First-principles data

ωB97M-V//PBE0-D3(BJ) predicts that the gas-phase reaction SnH3(NiPr2) → SnH2 + HNiPr2 (remark: not checked against measurements) has a ΔH(298 K) of reaction of 58.0 kJ mol⁻¹, a Gibbs free energy change of the reaction at 298 K and 1 bar of 9 kJ mol⁻¹, a Gibbs free energy change of the reaction at 500 K and 1 bar of -25 kJ mol⁻¹ and a Gibbs free energy change of the reaction at 700 K and 1 bar of -57 kJ mol⁻¹.
optB88-vdW//rev-vdW-DF2 predicts that the surface dissociation step O2(ad) → 2 O(ad) on iridium(111) with a pre-existing oxygen coverage of 9.7 atoms per nm² (1.03 nm² cell) (remark: the same calculation in rev-vdW-DF2 missed its lab check on clean surfaces' barriers; the layer rearranges into a higher form than its reference, and a lower one may exist; the barrier may be too high, as the path starts above the reactants' lowest state; the search may have missed a lower arrangement of the layer) has a barrier height from the adsorbed reactant to the transition state of 0.36 eV.
a mean-field microkinetic model on rev-vdW-DF2 (worse than guessing on published processes) predicts that thermal ALD of Mo on Mo(110) from MoH2Cp2, then O2, then NH3 (doses: 10 Pa for 2 s then 100 Pa for 10 s then 100 Pa for 10 s, with 5 s purges) (remark: this model missed its lab check; the model has no sink for the precursor's carbon, so any that stays limits growth; saturation is unsure, as dense layers rebuild the surface; no growth of Mo, with solid MoO2 favoured; that may be false, as this functional puts deposition too far uphill) has a net growth per cycle (GPC) of Mo at 100 °C of 0.00 atoms/nm².
HSE06 hybrid DFT gives the N-Al pair (N_O–Al_Ga) in ZnGaInO4 (P2/m) (Ga and Zn ordered in rows, charge +2, spin 1/2, on the O site with 2 Ga and 2 Zn at a mean 1.99 Å, about Cs symmetry, nucleus: Zn with 3 O at 1.97 to 1.98 Å and 1 N at 2.12 Å, 2.12 Å from the atom with the most spin, mean of 2 alike) a ⁶⁷Zn quadrupolar coupling constant CQ of 17.2 MHz, an EFG asymmetry (Vxx − Vyy)/Vzz of 0.42, a Voronoi atomic spin population ρ of 0.035 electrons, a l = 0 projected spin population in the atom's PAW sphere of 0.005 electrons, a p-projected spin magnetization within the atom's PAW sphere of 0.014 electrons and a d contribution to the site's PAW-sphere spin magnetisation of 0.016 electrons.
transition-state theory on HSE06-D3(BJ)//r²SCAN+rVV10 gives the reaction O-H* + TaCl5 → O-TaCl4* + HCl (first ligand exchange) on hydroxylated monoclinic HfO2(-111) with 2.3×10¹⁴ cm⁻² terminal and 2.3×10¹⁴ cm⁻² bridging OH groups (1.31 nm² cell) (remark: r2SCAN+rVV10 missed its lab check on barriers; other bonds change too; the products lie above the transition state; the saddle may be that of another motion) a log₁₀ of the first-order rate constant for reaction from the adsorbed state, in s⁻¹, at 100 °C of -2.9, a log₁₀ of the first-order rate constant for reaction from the adsorbed state, in s⁻¹, at 200 °C of 0.6, a log₁₀ of the first-order rate constant for reaction from the adsorbed state, in s⁻¹, at 300 °C of 2.8 and a log₁₀ of the first-order rate constant for reaction from the adsorbed state, in s⁻¹, at 400 °C of 4.4.
ωB97M-V//ωB97X-D3(BJ) gives the bimolecular oxidative-addition reaction between Co(CO)3(g) and H2O(g) producing CoH(OH)(CO)3(g) a κ_Eckart (highest TS, 100 °C) of 2.2, a κ_Eckart (highest TS, 200 °C) of 1.6, a κ_Eckart (highest TS, 300 °C) of 1.4 and a κ_Eckart (highest TS, 400 °C) of 1.3.
LAK on r²SCAN geometries predicts that a Zn atom (bonded to 4 O at 1.85 to 2.25 Å) in amorphous In-Ga-Zn oxide (In:Ga:Zn = 1:3:6) (defect-free, quenched sample 3) (remark: such values missed their lab check; a learned potential made the glass; the sign means little, as η is near 1) has a ⁶⁷Zn quadrupolar coupling constant C_Q of -36.9 MHz.
ωB97M-V//r²SCAN+rVV10 gives CF2 adsorbed at the bare (110) facet of GaAs (coverage 0.74 per nm², intact) (remark: the same calculation in r2SCAN+rVV10 missed its lab check; a bond of the surface opens) an electronic adsorption energy ΔE_ads, exothermic negative of -1.09 eV.
HSE06 ΔSCF on r²SCAN+rVV10 geometries gives a surface N atom (bonded to 3 Al, and to Al of the adsorbate; 1.7 Å below the adsorbate-free surface's top heavy atom) beside the adsorbed product of the step N-H* + AlCl3 → N-AlCl2* + HCl on AlN(10-10) with one NH2 adsorbed at each top-layer Al site and one H at each top-layer N site (coverage 1.08 per nm²) (remark: its lab check passed, but had no case like this; the product may have lower forms) a N 1s core-level binding energy (CLBE, from the surface's pre-adsorption vacuum level, aligned to one measured peak) of 401.28 eV and a N 1s chemical shift referenced to the substrate's own N 1s line of 0.34 eV.
r²SCAN+rVV10 predicts that one Fe adatom on free-standing graphene containing a V3 triple vacancy (where it lands) has a Fe Bader charge of 1.11 e, a μ_Fe (Hirshfeld) of 2.63 μB, a total magnetic moment of 2 μB and a d_min(Fe–C) of 1.82 Å.
rev-vdW-DF2//r²SCAN+rVV10 predicts that the reaction GeCl2(g) → GeCl2* (addition to dangling bonds; the Ge atom bridges the two sites) at the two atoms of one dimer (bare Ge and bare Ge) on otherwise Cl-terminated Si(001)-(2×1) (2.36 nm² cell) (remark: not checked against measurements; one of the step's bonds has already formed) has an E_ads before reaction (negative = bound) of -0.68 eV.
ωB97M-V//ωB97X-D3(BJ) gives gaseous Mo(O)Me (name: methyloxomolybdenum) a spin multiplicity of the lowest electronic state of 4.
RPBE//r²SCAN+rVV10 predicts that the reaction O-H* + SiPh(OMe)3 → O-Si(OMe)3* + C6H6 (first ligand exchange) on amorphous SiO2 with 4.1 OH/nm² (1.45 nm² cell) (remark: r2SCAN+rVV10 missed its lab check on barriers; one patch of a glass that a learned potential made) has an activation barrier relative to the adsorbed state of 1.67 eV, a saddle-point energy relative to the separated reactants of 1.92 eV, an Eb,rev referenced to the adsorbed products of 2.57 eV and an overall reaction barrier, maximum energy rise from any state to a subsequent state, including product desorption of 1.92 eV.
PBEsol on r²SCAN+rVV10 geometries gives Sc-doped rutile TiO2 with 2 Sc replacing Ti and 1 O vacancy per 8 formula units (lowest arrangement found, stress-free, space group Imm2, the ideal rutile cell's axes a ≤ b) (remark: not checked against measurements) a site-averaged aa component of the O Born effective charge tensor of -2.70 e, an average Born effective charge of O along the b axis of -2.70 e and a site-averaged BEC of O along c of -3.12 e.
HSE06 hybrid DFT predicts that an O vacancy with added 2 H near the interface of amorphous HfO2 on amorphous InGaZn4O7 (0.2 Å into the amorphous HfO2 from interface 1) (remark: one site in one model; the defect moves or rebonds away from this site; a lower structure may be missing; the passivant doesn't stay bonded at the defect; not checked against measurements) has an energy required to remove 2 H as free atoms, with EF at the VBM of amorphous InGaZn4O7 of 10.48 eV, a passivation energy gain relative to 2 free H atoms (positive = bound), for a midgap Fermi level in a-InGaZn4O7 of 8.01 eV and a passivation energy gain relative to 2 free H atoms (positive = bound), for the Fermi level at EC in a-InGaZn4O7 of 5.54 eV.
r2SCAN meta-GGA gives a Pt-on-Zr substitution in ZrN (Fm-3m) a net Bader charge of platinum of -0.14 e, an atomic magnetic moment of platinum of 0.0 μB, a V_rel of 5.0 Å³, a d_min(Pt-N) of 2.07 Å and a d_min(Pt-Zr) of 2.59 Å.
binary-encounter-Bethe (BEB) theory on Hartree-Fock orbitals with an ωB97M-V threshold predicts that gaseous n-C4H10 (name: butane) (remark: not checked against measurements) has a Maxwellian EII rate coefficient at kT_e = 2 eV of 1.5e-16 m³/s, a Maxwellian EII rate coefficient at kT_e = 3 eV of 1.6e-15 m³/s, a Maxwellian EII rate coefficient at kT_e = 5 eV of 1.2e-14 m³/s and a Maxwellian EII rate coefficient at kT_e = 10 eV of 7.2e-14 m³/s.
r2SCAN meta-GGA predicts that a Si dangling bond (backed by two Si and one O) with added H near the interface of HfO2/nitrided SiO2 on Si(001) (0.4 Å into the Si from interface 1, the upper (001) face of Si against SiO2) (remark: one site in one model; a lower structure may be missing; the same calculation in HSE06 missed its lab check) has a hydrogen binding energy (positive when bound, relative to the free atom) for a charge-conserving reaction at q = 0 of 3.65 eV, a binding energy relative to an isolated H atom with the Fermi level at the Si valence band maximum (positive = bound) of 3.64 eV, a H detachment energy to a free atom (electron chemical potential at Si midgap, positive if bound) of 3.65 eV and a binding energy Eb with respect to a free H atom (EF at the Si CBM, Eb > 0 if bound) of 3.65 eV.
PBEsol + defect scattering theory gives TiAl2 (Cmmm) (with the a axis shorter than b) (remark: not checked against measurements) a residual resistivity per at.% excess Al in the dilute limit, with Al_Ti antisite defects of 39.0 μΩ cm.
PBE0-D3(BJ)//ωB97X-D3(BJ) gives the gas-phase dissociative electron attachment e⁻ + MoCp2Me → MoCp2⁻ + CH3 (remark: not checked against measurements) a thermodynamic threshold energy at 0 K of 1.24 eV.
r²SCAN ΔSCF gives the metal atom (of those within 4 Å) whose 1s level changes most at an O vacancy (charge +2) in amorphous In-Zn oxide (In:Zn = 5:1) (remark: not checked against measurements; a learned potential made the glass; some sites aren't minima in HSE06; some sites include a lasting rearrangement of the glass) a 1-sigma scatter of the In 3d core-electron binding energy shift (ΔCEBE) across 7 sites where the atom concerned is indium of 0.24 eV.
r²SCAN ΔSCF on r²SCAN+rVV10 geometries gives a surface Al atom (bonded to 3 O, and to C of the adsorbate; 0.6 Å above the adsorbate-free surface's top heavy atom; one of 2 alike) beside reacted AlEt3 (split into C2H5Al (on O) and 2 × C2H5 (on Al)) on clean (0001) face of Al2O3 in the alpha phase (coverage 0.73 per nm²) (remark: its lab check passed, but had no case like this; its calibration, in a metal, may not carry over; other products may be lower) an Al 2p3/2 core-level binding energy (CLBE, from the surface's pre-adsorption vacuum level, aligned to one measured peak) of 77.45 eV.
r²SCAN+rVV10//rev-vdW-DF2 gives CH2OH(a) → CHOH(a) + H(a) on NiAl(110)-Al/Ni (remark: the same calculation in rev-vdW-DF2 missed its lab check) a barrier height from the adsorbed reactant to the transition state of 0.74 eV.
scalar-relativistic LDA gives an isolated neutral Na–Pd atom pair (lowest electronic state found, relative to the separate atoms) (remark: not checked against measurements) a pair interaction energy at an interatomic distance of 1.1 Å of 51.56 eV, a pair interaction energy at an interatomic distance of 1.2 Å of 32.00 eV, a pair interaction energy at an interatomic distance of 1.3 Å of 19.69 eV, a pair interaction energy at an interatomic distance of 1.4 Å of 12.01 eV, a pair interaction energy at an interatomic distance of 1.5 Å of 7.197 eV and a pair interaction energy at an interatomic distance of 1.6 Å of 4.155 eV.